CdZnSeTe in P3m1 by Stillinger-Weber (force field) → lowest optical phonon at the zone centre (negative if imaginary) 39.85 cm⁻¹
Hg₃SnSeTe₃ in P4/mmm by LDA → lowest optical phonon at the zone centre (negative if imaginary) 11.18 cm⁻¹
Y₂ZrAs₃ in I4/mmm by HISS → lowest optical phonon at the zone centre (negative if imaginary) 86.59 cm⁻¹
KNbS2 in P-6m2 by PET-MAD-S 1.6 (machine-learned potential) → lowest optical phonon at the zone centre (negative if imaginary) 116.5 cm⁻¹, mean lattice thermal conductivity at 300 K 14.19 W/(m K), lattice thermal conductivity across the c axis at 300 K 17.89 W/(m K), lattice thermal conductivity along the c axis at 300 K 6.789 W/(m K), mean lattice thermal conductivity at 300 K with a single isotope of each element 14.47 W/(m K)
Sc2Ni2Si in Immm by PET-OMat-S (machine-learned potential) → lowest optical phonon at the zone centre (negative if imaginary) 132.4 cm⁻¹
CsRbH₄N₂ in Pm, +1.5% biaxial strain in the (001) plane by PBEsol → lowest optical phonon at the zone centre (negative if imaginary) 32.05 cm⁻¹, mean electronic relative permittivity 2.919, long-wavelength refractive index (mean over directions) 1.708
Pb2SeTe in R-3m, +1.5% biaxial strain in the (0001) plane by PBEsol → lowest optical phonon at the zone centre (negative if imaginary) 30.23 cm⁻¹
In2AlGaTe6 in P1 by PBEsol → lowest optical phonon at the zone centre (negative if imaginary) 29.40 cm⁻¹